Simulation summary

[GGA-PBE] tetragonal TiHfLi2K2N4 (I-42m, no. 121): static dielectric constant = 12.1
[PBE+D3(BJ)] orthorhombic MoZrS4 (Pmma, no. 51), two-dimensional crystal, 2-layer slab: work function = 6.16 eV
[GGA-PBE] (100)-oriented orthorhombic SnSi2Ge3 surface (Pmn21, no. 31), H-terminated 4.1 Å slab: ionization energy = 5.00 eV
[GGA-PBE] (100)-oriented orthorhombic SnCuAg2 surface (Pmn21, no. 31), thickness t = 9.2 Å: work function = 4.50 eV